Calculated properties

In the lab, bulk InSb (sphalerite, F-43m) shows a band gap of 0.18 eV (at Γ). DFT (PBEsol) predicts that a (110)-oriented indium antimonide surface (t_film = 9.3 Å) has a theoretical band gap of 0.71 eV.